[r²SCAN+U] beta′-molybdenum trioxide: electronic permittivity = 5.43, lowest optical vibration = 41 cm⁻¹, highest vibration at Γ, with the longitudinal shift = 1029 cm⁻¹, largest principal refractive index = 2.60, largest principal Born charge of Mo = 10.23 e [measured: MoO3 (Pnma): electronic permittivity 5.7]
[r²SCANh] rhombohedral perovskite barium cerate: electronic permittivity = 4.57, lowest optical vibration at Γ = -30 cm⁻¹, highest vibration at Γ, with the longitudinal shift = 701 cm⁻¹
[r²SCAN0] Cs4Re2O9 (P4/n): electronic permittivity = 2.22, lowest optical vibration at Γ = -16 cm⁻¹, highest vibration at Γ, with the longitudinal shift = 1052 cm⁻¹
[r²SCANh] NaTiOF3 (P21/c, No. 14): electronic permittivity = 2.77, lowest optical vibration at Γ = 18 cm⁻¹, highest vibration at Γ, with the longitudinal shift = 1006 cm⁻¹
[HSE06] NaNbO2 (P63/mmc): electronic permittivity = 7.59, lowest optical vibration at Γ = 76 cm⁻¹, highest vibration at Γ, with the longitudinal shift = 721 cm⁻¹
[r2SCAN] AcZrNbO6 (actinium zirconium niobium oxide) (P-31c, No. 163): electronic permittivity = 4.18, lowest optical vibration at Γ = 73 cm⁻¹, highest vibration at Γ, with the longitudinal shift = 717 cm⁻¹
[r2SCAN] CaAl2O4 (P21): electronic permittivity = 2.77, lowest optical vibration = 90 cm⁻¹, highest vibration at Γ, with the longitudinal shift = 941 cm⁻¹, polar coupling factor 1/ε∞ − 1/ε0 = 0.246
[PBE0] anatase hafnium oxide: electronic permittivity = 3.61, lowest optical vibration at Γ = 118 cm⁻¹, highest vibration at Γ, with the longitudinal shift = 777 cm⁻¹ [measured: HfO2 (phase not stated): electronic permittivity 4 (from refractive index squared)]